[r²SCAN] V2Al3 (P4132), (001) surface, 10.0 Å film: mean NN distance = 2.547 Å, slab thickness d between the centres of the outermost atoms = 9.160 Å, shortest interatomic distance = 2.308 Å